First-principles data

Within r2SCAN+U+rVV10, NiVTcO₇ (R3̄, no. 148) is found to have a largest local moment of 1.68 μ_B, a μ_0M_s of 0.00 T and an E(lowest non-FM order) − E(FM) of -1 meV per magnetic atom.
Within r2SCAN+U, Ba4Fe3V(SO4)8 (P-1) (remark: the magnetic order is undecided) is found to have a largest local moment of 3.49 μ_B, a μ_0M_s of 0.16 T and an E(lowest non-FM order) − E(FM) of -1.1 meV per magnetic atom.